Computed values

CaLa₂Pt₉ in R3̄m by r2SCAN => position of the highest-frequency peak in the lanthanum NQR spectrum 1.79 MHz
Mg₃GeI₈ in R3̄m by r2SCAN+rVV10 => position of the highest-frequency peak in the germanium NQR spectrum 0.034 MHz